First-principles data

formula, functional, remark, φBp [eV]
Zr3Pt on amorphous HfSiO4, r²SCAN with HSE06 band edges, a learned potential made the glass; doubtful, 4.89
V3Cr electrode on a-ZrO2, r²SCAN with HSE06 band edges, a learned potential made the glass; doubtful, 4.00